DFT-LDA gives hexagonal In2AsBr (P-6m2) (remark: doubtful: the gap is so narrow that the bands may be inverted) a directionally averaged hole effective mass (harmonic mean) of 0.928 m_e.
GLLB-SC predicts that orthorhombic ScBN2 (Pna21) has a directionally averaged hole effective mass (harmonic mean) of 1.094 m_e.
DFT (r2SCAN) gives rhombohedral MgCdSnGeO6 (R3) (ε_[1-100] = +1%, uniaxial) a directionally averaged hole effective mass (harmonic mean) of 1.937 m_e.
DFT (PBE) gives trigonal Ga2AlP2As (P3m1) (-2.4% biaxial strain parallel to (0001)) a directionally averaged hole effective mass (harmonic mean) of 0.227 m_e, a strain energy per atom of 13.99 meV per atom and an average of the two in-plane principal stresses (tension taken as positive) of -4.459 GPa.